| compound | space group | system | theory | transverse acoustic velocity v_T in polycrystalline form [km/s] | Θ_D (elastic) [K] |
|---|---|---|---|---|---|
| Lu3Si5N9O | Pbcm | - | PBEsol | 4.137 | 605.1 |
| SrMg2Ti2O7 | Cm | Cm order with 50% unlike pairs | SevenNet-0 (machine-learned potential) | 3.877 | 568.9 |